Calculated properties

| compound | symmetry | system | functional | result |
|---|---|---|---|---|
| rhombohedral Li3YCl6 | R3 | - | DFT (r2SCAN) | atomic volume 22 Å³ per atom |
| RbSnAsSe3 | Cm | - | r2SCAN+rVV10 | ρ 4.49 g/cm^3; decomposition energy (negative if stable) 87 meV/atom; atomization energy per atom 3.17 eV atom⁻¹ |
| rhombohedral LaPtGe | R32 | - | DFT (r2SCAN) | atomic volume 22 Å³ per atom |
| monoclinic HfTeSe2 | P2_1/m | - | r2SCAN+rVV10 | atomic volume 25 Å³ per atom |
| orthorhombic ordered Bi2Te1.5Se1.5 | Pmn2_1 | - | r2SCAN+rVV10 | ρ 7.48 g/cm^3; decomposition energy (negative if stable) 57 meV/atom; atomization energy per atom 2.89 eV atom⁻¹ |
| tetragonal GaTaO4 | I4_1md | - | r2SCANh | atomic volume 11 Å³ per atom |
| monoclinic Cr3Mn5As8 | C2/m | - | DFT (r2SCAN) | E_f -0.4 eV atom⁻¹ |
| tetragonal Pd6In2B | I4/mmm | - | DFT (r2SCAN) | theoretical band gap 0.0 eV |
| orthorhombic DyNiGe | Pnma | - | DFT-PBE | ρ 9.11 g/cm^3; decomposition energy (negative if stable) -41 meV/atom; D(E_F) 0.61 per eV per atom |
| hexagonal YPtAs | P6_3/mmc | - | DFT (r2SCAN) | compression modulus 122 GPa |
| Li4MgSeO6 | C2 | - | r2SCANh | atomic volume 9 Å³ per atom |
| Fe2Mo3O12 | Imm2 | - | r2SCAN+U | ρ 2.31 g/cm^3 |
| tetragonal RbMnTe2 | I-4m2 | - | DFT-PBE | E_f -0.4 eV atom⁻¹ |
| monoclinic Mn2Se2S | C2/m | transition: Curie | PBE linear response | Weiss constant θ from linear-response J_ij 337 K |
| rhombohedral CoScAlO4 | R3m | - | r2SCAN+U | atomic volume 11 Å³ per atom |
| hexagonal SrNi2Ge | P6_3/mmc | - | DFT (r2SCAN) | E_f -0.4 eV atom⁻¹ |